Simulation summary

Formula, Space group, Functional, Result
LaMgAgIn, F-43m, r2SCAN, unscreened free-carrier plasma energy ħω_p 4.65 eV; lowest plasmon excitation energy 11.31 eV; threshold photon energy ħω_ib for interband absorption 0.35 eV; plasmonic quality factor −ε1/ε2 at 633 nm 0.34; solar absorptivity of the opaque material 41 %; visible transmittance T_vis at a film thickness of 10 nm 25 %
Pt4RhMg5, "P4/mmm, tetragonal", r2SCAN, unscreened free-carrier plasma energy ħω_p 5.13 eV; lowest bare plasma energy over all polarisations 4.67 eV; lowest plasmon excitation energy 15.69 eV; plasmonic quality factor −ε1/ε2 at 633 nm 0.88; solar absorptivity of the opaque material 28 %; visible transmittance T_vis at a film thickness of 10 nm 30 %
SnAg3, "Pm-3m, cubic", r2SCAN, unscreened free-carrier plasma energy ħω_p 8.09 eV; plasmonic quality factor −ε1/ε2 at 633 nm 1.9; solar absorptivity of the opaque material 21 %; visible transmittance T_vis at a film thickness of 10 nm 39 %; average imaginary part of the interband relative permittivity (800–2500 nm) 24
Ir2Rh2CoCa2B4, "Fmmm, orthorhombic", r2SCAN, unscreened free-carrier plasma energy ħω_p 3.21 eV; lowest bare plasma energy over all polarisations 2.44 eV; lowest plasmon excitation energy 14.02 eV; solar absorptivity of the opaque material 50 %; visible transmittance T_vis at a film thickness of 10 nm 25 %; width of the hyperbolic frequency range 0.00 eV
Mg2Pd3Si2, R3m, r2SCAN, unscreened free-carrier plasma energy ħω_p 5.48 eV; lowest bare plasma energy over all polarisations 4.77 eV; lowest plasmon excitation energy 2.67 eV; transparency bandwidth above the plasmon resonance 0.00 eV; plasmonic quality factor −ε1/ε2 at 633 nm 1.2; solar absorptivity of the opaque material 34 %
Y2PtZn3, Pmm2, r2SCAN, unscreened free-carrier plasma energy ħω_p 4.49 eV; lowest bare plasma energy over all polarisations 4.10 eV; lowest plasmon excitation energy 12.86 eV; plasmonic quality factor −ε1/ε2 at 633 nm 0.87; solar absorptivity of the opaque material 31 %; visible transmittance T_vis at a film thickness of 10 nm 38 %
Zn3RhCa2, "P63/mmc, hexagonal", r2SCAN, unscreened free-carrier plasma energy ħω_p 4.16 eV; lowest bare plasma energy over all polarisations 3.86 eV; lowest plasmon excitation energy 11.46 eV; plasmonic quality factor −ε1/ε2 at 633 nm 0.44; solar absorptivity of the opaque material 35 %; visible transmittance T_vis at a film thickness of 10 nm 28 %
Rh4MgLa2Sb3, "P-4m2, tetragonal", r2SCAN, unscreened free-carrier plasma energy ħω_p 2.86 eV; lowest bare plasma energy over all polarisations 1.93 eV; lowest plasmon excitation energy 14.82 eV; solar absorptivity of the opaque material 48 %; visible transmittance T_vis at a film thickness of 10 nm 28 %; width of the hyperbolic frequency range 0.00 eV